DFT results

As measured, CrB2 (P6/mmm) has a formation enthalpy of -130 kJ/mol, or -0.449 eV/atom (298 K).
Q: What does DFT (r2SCAN) give for CrB₂ (Cmmm)?
A: The energy of formation is -0.35 eV per atom.

Task: estimate the DFT (r2SCAN) result for VMo₂Cr (P4/nmm).
Answer: largest atomic moment 2.78 μB, magnetisation 0.00 T and size of the spin polarisation at Fermi level 0.00 %

Task: estimate the DFT (r2SCAN) result for Sr₇Ni₂Pd₁₅ (P3̄m1).
Answer: energy of formation -0.56 eV per atom

Task: estimate the r2SCAN+U result for LiCuMg3Ni3O8 (C2/m).
Answer: shear modulus 94 GPa and Young's modulus 239 GPa

Task: estimate the r2SCAN+rVV10 result for Sc₃BSe₆ (P6̄m2).
Answer: computed least direct gap 0.09 eV

Task: estimate the DFT (r2SCAN) result for Mn₂ZnC (P6₃/mmc) (remark: the magnetic order is undecided).
Answer: largest atomic moment 2.55 μB, magnetisation 0.00 T, size of the spin polarisation at Fermi level 0.00 % and lead of parallel spins over the best other order -3 meV per magnetic atom

Experiment gives Sb2Se3 (phase not stated) a band gap of 1.2 eV (direct, approximate).
Q: What does hybrid DFT (HSE06) give for Sb2Se3 (P31m)?
A: The computed band gap is 1.38 eV.

Q: What does r2SCAN+rVV10 give for BiSc2O5 (P21/c)?
A: The computed band gap is 0.61 eV.

Q: What does r2SCAN+U give for CuBe₄O₅ (Imma)?
A: The shear modulus is 117 GPa and the Young's modulus is 297 GPa.

Q: What does DFT (r2SCAN) give for HfVF₆ (Fm3̄m)?
A: The shear modulus is 36 GPa and the Young's modulus is 94 GPa.

Task: estimate the DFT (r2SCAN) result for In₂Al₃N₅ (Cmc2₁).
Answer: net moment 0.00 μB per atom

Q: What does DFT (r2SCAN) give for Zr₄TaNbN₆ (Pm)?
A: The shear modulus is 179 GPa and the Young's modulus is 444 GPa.

Task: estimate the r2SCAN+U result for Li₄Mn₈Fe₃AlO₁₆ (Pm).
Answer: density 3.94 g/cm³ and energy above competing phases 15 meV/atom

Task: estimate the DFT (r2SCAN) result for ZrNiAg2 (Pmmm).
Answer: energy of formation -0.20 eV per atom

Q: What does r2SCAN+rVV10 give for FeRu₂S₆ (P2₁/c) (spin-unpolarized)?
A: The energy of formation is -0.67 eV per atom.

Task: estimate the r2SCAN+rVV10 result for Mn₃RuGaSb₅ (P6₃mc).
Answer: largest atomic moment 4.17 μB, magnetisation 0.60 T, size of the spin polarisation at Fermi level 7 % and lead of parallel spins over the best other order 5 meV per magnetic atom

Q: What does r2SCAN+rVV10 give for Si₃O₄N₂H₂ (I4̄2m)?
A: The computed band gap is 5.35 eV.

Task: estimate the r2SCAN+U result for Fe₂ZrO₅ (Cmcm).
Answer: largest atomic moment 3.91 μB, magnetisation 0.00 T and lead of parallel spins over the best other order -97.6 meV per magnetic atom

Task: estimate the DFT (r2SCAN) result for RbKBa₅MgFe₄W₂O₁₉ (P3m1).
Answer: largest atomic moment 3.73 μB, magnetisation 0.00 T and lead of parallel spins over the best other order -443 meV per magnetic atom

Q: What does r2SCAN+U+rVV10 give for FeNbO₂F₄ (P1)?
A: The density is 4.06 g/cm³ and the energy above competing phases is 38 meV/atom.

Q: What does r2SCAN+rVV10 give for the (101̄0) GaSn₄Sb surface (P6₃mc)?
A: The work function is 4.35 eV.

Task: estimate the DFT (r2SCAN) result for Hf₂Ti₃Fe₆Co₂Sn₃ (R3̄m).
Answer: density 9.32 g/cm³, energy above competing phases 133 meV/atom, cohesive energy 4.79 eV/atom and states at Fermi level 0.49 per eV per atom

Task: estimate the DFT-PBEsol result for Ti₃Mn₅Al (P6₃/mcm).
Answer: net moment 0.00 μB per atom

Task: estimate the DFT (r2SCAN) result for GaRuO₃ (P1̄).
Answer: volume 10.2 Å³ per atom